Calculated properties

rev-vdW-DF2 predicts that the reaction Rh(acac)(cod)* → Rh(CH3C(O)CHC(CH2)O)(cod)* + H* on Rh(211) precovered with 7.9 O per nm² (1.78 nm² cell, acac: acetylacetonate, cod: 1,5-cyclooctadiene) (remark: this method missed its lab check on clean surfaces' barriers) has an E$_{TS}$ relative to the gas-phase reactant of -0.25 eV.